Simulation summary

RbAlGeO4 (P63) by MACE-MPA-0 (machine-learned potential) -> elastic constant C44 29.70 GPa, Poisson's ratio (Hill average) 0.256, longitudinal speed of sound in a polycrystal 5.383 km/s, transverse speed of sound in a polycrystal 3.081 km/s, elastic Debye temperature 398.6 K
Fe6Sn2GeSi3 (P-6m2) by PET-OMat-S (machine-learned potential) -> elastic constant C44 66.44 GPa, highest zone-centre vibration of the computed cell 405.4 cm⁻¹
Co-Cu compound CoCu (P-3m1) by MEAM (force field) -> elastic constant C44 51.55 GPa
Mn-Co-Cu-Al compound MnCoCuAl (P4mm) by SevenNet-l3i5 (machine-learned potential) (remark: not the ground state) -> elastic constant C44 98.77 GPa, Poisson's ratio (Hill average) 0.316, longitudinal speed of sound in a polycrystal 5.473 km/s, transverse speed of sound in a polycrystal 2.838 km/s, elastic Debye temperature 410.6 K